We ran PBEsol on Ti2PtNiCu2Al2 (P-4m2) (remark: without LO-TO splitting) and found that its highest zone-center phonon is 330 cm-1. When MnFePt2Ni4 (C222) is calculated with r²SCAN+rVV10, the density of states within about 0.4 eV of the Fermi level is 0.782 states/eV per atom, the spin polarisation near the Fermi level is -55.60 % and the largest spin moment on one atom is 3.730 μB. When RuIn3 (P42/mnm) is calculated with PET-OMat-S (machine-learned potential) (remark: without LO-TO splitting), the highest zone-center phonon is 234 cm-1. We ran PBEsol on Be2PN3 (Cmc21) ([001] axis strained by +1.5%, remaining dimensions unchanged) (remark: without LO-TO splitting) and found that its highest zone-center phonon is 1003 cm-1.